According to r²SCAN, Ta4Ni5Sn5 (I-4) has an ab-plane hole mass of 2.9 m₀ and a hole effective mass along the c axis of 0.92 m₀.
According to r2SCAN+U+rVV10, RbMgMoCl₆ (rubidium magnesium molybdenum chloride) (P312) has a density of states effective mass for electrons of 6.2 m₀, a N_c at 300 K of 3.9e+20 cm⁻³, an E(next same-spin CB) − E(lowest CB) of 0.03 eV, an energy separation to the opposite-spin conduction band minimum of 0.37 eV, an effective mass of a hole (m*_h) of 9.0 m₀ and a DOS effective mass m*_DOS (holes) of 6.6 m₀.
According to r²SCAN, MnNiCuGa (F-43m) has a real dielectric function ε_1(633 nm) of -2.3 and an imaginary part of the dielectric function at 633 nm of 11.
According to r²SCAN, Cu3Nb2O8 (P-1) has a compression modulus of 118 GPa.
At the r²SCAN level, Ni2Pd4P3 (Amm2) shows a compression modulus of 159 GPa.
According to r²SCAN, Pt₂Au₇ intermetallic (P6̄2m) has an interband ε_2 at 0.5 eV of 53, an interband ε_2 at 0.75 eV of 45, an interband ε_2 at 1 eV of 30, an interband ε_2 at 1.25 eV of 21, an interband ε_2 at 1.5 eV of 15 and an interband ε_2 at 2 eV of 16.
At the r2SCAN+rVV10 level, Bi3SBr7 (P3m1) shows an EFG tensor eigenvalue V_zz for Bi of -19.5 ×10²¹ V/m², an asymmetry parameter η of the Bi EFG tensor of 0.11, a magnitude of the Bi quadrupole coupling constant of 199 MHz, a highest Bi NQR frequency of 33.1 MHz, an EFG tensor eigenvalue V_zz for S of -2.36 ×10²¹ V/m² and an asymmetry parameter η of the S EFG tensor of 0.00.
At the GW (G₀W₀@r2SCAN) level, YAl₇N₈ (yttrium aluminum nitride) (Cm) shows a computed energy gap of 5.04 eV.
According to r²SCAN, Li₂AuPS₄ (I4̄) has an energy separation ΔE to the next valence band of 0.11 eV.
At the r²SCAN level, YCu2O4 (C2/c) shows a K/μ of 2.45, a speed of sound (longitudinal) of 6.64 km s⁻¹, a sound velocity v_T (shear mode) of 3.41 km s⁻¹, a Debye velocity of 3.82 km s⁻¹, a Θ_D of 514 K and a glass limit of κ_lat of 1.5 W m⁻¹ K⁻¹.
According to r²SCAN, CuAuSeS₃ (P2₁/m) has a density of states effective mass for electrons of 1.1 m₀, a N_c at 300 K of 2.8e+19 cm⁻³, an energy separation between the two lowest conduction bands of 0.75 eV, an effective mass of a hole (m*_h) of 0.83 m₀, a DOS effective mass m*_DOS (holes) of 1.4 m₀ and an effective density of states at the valence band edge at 300 K of 4e+19 cm⁻³.
At the r2SCAN+rVV10 level, KMnAs (potassium manganese arsenide) (P4/nmm) shows an energy offset ΔE to the next same-spin valence band of 0.00 eV.